Computed values

compound	symmetry	system	method	remark	result
4H-SiC	-	Re-for-Si substitution (Re<sub>Si</sub>), 4H structure, defect on Si_h with net charge +1 and 2 unpaired electrons, carrier scattering not included, 1e20 defects per cm³	r²SCAN + T-matrix and Boltzmann transport	this method missed its lab check on dopants that give free carriers; the defect's scattering is probably a little low; leaves out scattering by the defect's spin or reorientation	average rate of phonon scattering by defects at 2 THz from bond-stiffness changes alone 0.081 ns⁻¹; average rate of phonon scattering by defects at 3 THz from bond-stiffness changes alone 0.42 ns⁻¹; average rate of phonon scattering by defects at 4 THz from bond-stiffness changes alone 1.4 ns⁻¹; average rate of phonon scattering by defects at 6 THz from bond-stiffness changes alone 8.6 ns⁻¹; average rate of phonon scattering by defects at 8 THz from bond-stiffness changes alone 66 ns⁻¹; average rate of phonon scattering by defects at 12 THz from bond-stiffness changes alone 43 ns⁻¹
diamond cubic Si	-	substitutional I (I<sub>Si</sub>), defect charge +2, spin moment 1 μ<sub>B</sub>, 1×10²⁰ defects per cm³, phonon-electron scattering not included	PBEsol (partly with r²SCAN force constants) + T-matrix and Boltzmann transport	the same calculation in r2SCAN missed its lab check on dopants that give free carriers; leaves out scattering by the defect's spin or reorientation; from a small supercell, whose images affect the defect strongly	average rate of phonon scattering by defects at 1 THz from bond-stiffness changes alone 0.54 ns⁻¹; average rate of phonon scattering by defects at 1.5 THz from bond-stiffness changes alone 3.3 ns⁻¹; average rate of phonon scattering by defects at 2 THz from bond-stiffness changes alone 16 ns⁻¹; average rate of phonon scattering by defects at 3 THz from bond-stiffness changes alone 210 ns⁻¹; average rate of phonon scattering by defects at 4 THz from bond-stiffness changes alone 130 ns⁻¹; average rate of phonon scattering by defects at 6 THz from bond-stiffness changes alone 140 ns⁻¹
wurtzite InN	P63mc	La on In's site, neutral, 1e20 defects/cm³	r²SCAN + T-matrix and Boltzmann transport	this method missed its lab check	average rate of phonon scattering by defects at 0.5 THz from bond-stiffness changes alone 0.050 ns⁻¹; average rate of phonon scattering by defects at 1 THz from bond-stiffness changes alone 0.84 ns⁻¹; average rate of phonon scattering by defects at 1.5 THz from bond-stiffness changes alone 5.4 ns⁻¹; average rate of phonon scattering by defects at 2 THz from bond-stiffness changes alone 37 ns⁻¹; average rate of phonon scattering by defects at 3 THz from bond-stiffness changes alone 30 ns⁻¹; average rate of phonon scattering by defects at 4 THz from bond-stiffness changes alone 11 ns⁻¹
cubic ZnTe	F-43m	Sn-for-Te substitution (Sn<sub>Te</sub>), q = -2, n<sub>def</sub> = 1 × 10²⁰ cm⁻³, no scattering by free carriers	PBEsol (partly with r²SCAN force constants) + T-matrix and Boltzmann transport	the same calculation in r2SCAN missed its lab check on dopants that give free carriers; the defect's scattering is probably a little low; the change in the bonds probably reaches beyond the atoms calculated	average rate of phonon scattering by defects at 0.5 THz from bond-stiffness changes alone 0.10 ns⁻¹; average rate of phonon scattering by defects at 1 THz from bond-stiffness changes alone 5.9 ns⁻¹; average rate of phonon scattering by defects at 1.5 THz from bond-stiffness changes alone 87 ns⁻¹; average rate of phonon scattering by defects at 2 THz from bond-stiffness changes alone 55 ns⁻¹
bixbyite In<sub>2</sub>O<sub>3</sub>	-	Zn-for-In substitution (Zn<sub>In</sub>), C2-symmetric In site, neutral, 1 unpaired electron, 1×10²⁰ defects cm⁻³	HSE06 (partly with r²SCAN force constants) + T-matrix and Boltzmann transport	the same calculation in r2SCAN missed its lab check; leaves out scattering by the defect's spin or reorientation; the change in the bonds probably reaches beyond the atoms calculated	average rate of phonon scattering by defects at 0.5 THz from bond-stiffness changes alone 0.14 ns⁻¹; average rate of phonon scattering by defects at 1 THz from bond-stiffness changes alone 2.2 ns⁻¹; average rate of phonon scattering by defects at 1.5 THz from bond-stiffness changes alone 11 ns⁻¹; average rate of phonon scattering by defects at 2 THz from bond-stiffness changes alone 32 ns⁻¹; average rate of phonon scattering by defects at 3 THz from bond-stiffness changes alone 110 ns⁻¹; average rate of phonon scattering by defects at 4 THz from bond-stiffness changes alone 71 ns⁻¹
cubic BN	F-43m	H-for-N substitution (H<sub>N</sub>), charge state 0, optimized geometry with off-center H, 1E20 defects/cc	PBEsol (partly with r²SCAN force constants) + T-matrix and Boltzmann transport	the same calculation in r2SCAN missed its lab check; from a small supercell, whose images affect the defect strongly; rough, as a distortion around the defect is nearly unstable	average rate of phonon scattering by defects at 3 THz from bond-stiffness changes alone 2.7 ns⁻¹; average rate of phonon scattering by defects at 4 THz from bond-stiffness changes alone 38 ns⁻¹; average rate of phonon scattering by defects at 6 THz from bond-stiffness changes alone 49 ns⁻¹; average rate of phonon scattering by defects at 8 THz from bond-stiffness changes alone 33 ns⁻¹; average rate of phonon scattering by defects at 12 THz from bond-stiffness changes alone 190 ns⁻¹; average rate of phonon scattering by defects at 16 THz from bond-stiffness changes alone 140 ns⁻¹
wurtzite GaN	-	Fe at an interstitial site (Fe<sub>i</sub>), q = +3, S = 5/2, without phonon–carrier scattering, n<sub>def</sub> = 1×10²⁰ cm⁻³	PBEsol (partly with r²SCAN force constants) + T-matrix and Boltzmann transport	the same calculation in r2SCAN missed its lab check on dopants that give free carriers; the defect's scattering is probably a little low; leaves out scattering by the defect's spin or reorientation	average rate of phonon scattering by defects at 1 THz from bond-stiffness changes alone 0.063 ns⁻¹; average rate of phonon scattering by defects at 1.5 THz from bond-stiffness changes alone 0.39 ns⁻¹; average rate of phonon scattering by defects at 2 THz from bond-stiffness changes alone 1.7 ns⁻¹; average rate of phonon scattering by defects at 3 THz from bond-stiffness changes alone 29 ns⁻¹; average rate of phonon scattering by defects at 4 THz from bond-stiffness changes alone 120 ns⁻¹; average rate of phonon scattering by defects at 6 THz from bond-stiffness changes alone 140 ns⁻¹
rhombohedral ZnInGaO<sub>4</sub>	R3m	K-for-In substitution (K<sub>In</sub>), modeled as ordered, q = -2 defects at 1E20/cm³, no phonon scattering by electrons or holes	r²SCAN + T-matrix and Boltzmann transport	this method missed its lab check on dopants that give free carriers; the defect's scattering is probably a little low; the real, disordered material conducts heat much less well	average rate of phonon scattering by defects at 0.5 THz from bond-stiffness changes alone 0.026 ns⁻¹; average rate of phonon scattering by defects at 1 THz from bond-stiffness changes alone 0.44 ns⁻¹; average rate of phonon scattering by defects at 1.5 THz from bond-stiffness changes alone 52 ns⁻¹; average rate of phonon scattering by defects at 2 THz from bond-stiffness changes alone 9.1 ns⁻¹; average rate of phonon scattering by defects at 3 THz from bond-stiffness changes alone 64 ns⁻¹; average rate of phonon scattering by defects at 4 THz from bond-stiffness changes alone 81 ns⁻¹
zinc-blende AlAs	F-43m	interstitial P, charge -1, no free-carrier scattering, 1e20 defects/cm³	HSE06 (partly with r²SCAN force constants) + T-matrix and Boltzmann transport	the same calculation in r2SCAN missed its lab check on dopants that give free carriers; the defect's scattering is probably a little low; from a small supercell, whose images affect the defect strongly	average rate of phonon scattering by defects at 0.5 THz from bond-stiffness changes alone 0.075 ns⁻¹; average rate of phonon scattering by defects at 1 THz from bond-stiffness changes alone 1.6 ns⁻¹; average rate of phonon scattering by defects at 1.5 THz from bond-stiffness changes alone 14 ns⁻¹; average rate of phonon scattering by defects at 2 THz from bond-stiffness changes alone 91 ns⁻¹; average rate of phonon scattering by defects at 3 THz from bond-stiffness changes alone 88 ns⁻¹; average rate of phonon scattering by defects at 4 THz from bond-stiffness changes alone 76 ns⁻¹
monoclinic Ga<sub>2</sub>O<sub>3</sub>	-	As at an interstitial site (As<sub>i</sub>), q = +5, n<sub>def</sub> = 1 × 10²⁰ cm⁻³, no scattering by free carriers	HSE06 (partly with r²SCAN force constants) + T-matrix and Boltzmann transport	the same calculation in r2SCAN missed its lab check on dopants that give free carriers; the defect's scattering is probably a little low	average rate of phonon scattering by defects at 1.5 THz from bond-stiffness changes alone 52 ns⁻¹; average rate of phonon scattering by defects at 2 THz from bond-stiffness changes alone 230 ns⁻¹; average rate of phonon scattering by defects at 3 THz from bond-stiffness changes alone 260 ns⁻¹; average rate of phonon scattering by defects at 4 THz from bond-stiffness changes alone 270 ns⁻¹; average rate of phonon scattering by defects at 6 THz from bond-stiffness changes alone 300 ns⁻¹